β-Si3N4(0001) with 6.0 OH and 6.0 NH per nm², carrying the product of Ru(chd)(CO)3 → Ru(chd)(CO)2* + CO, reaction Ru(chd)(CO)2* + H2 → RuH(CO)2(chd·H)* (and then RuC8H10O2 leaves to the gas), in-plane cell area 1.50 nm² by r2SCAN+rVV10 (remark: the reference surface relaxed to a lower form; the slab has a lower form) → interatomic distance across the newly formed H–C bond in the relaxed product 1.16 angstrom, interatomic distance across the newly formed Ru–H bond in the relaxed product 1.62 angstrom
AlN(0001), with NH2 on three in four of the top Al atoms and NH3 on the rest, carrying the product of Mo(C6H6)2 → Mo(C6H6)* + C6H6, reaction Mo(C6H6)* + H2 → MoH(C6H6·H)*, in-plane cell area 1.00 nm² by r2SCAN+rVV10 (remark: its electronic state is in doubt; the polar slab has an unscreened field; the precursor's own reaction is doubtful) → interatomic distance across the newly formed H–C bond in the relaxed product 1.10 angstrom, interatomic distance across the newly formed Mo–H bond in the relaxed product 1.77 angstrom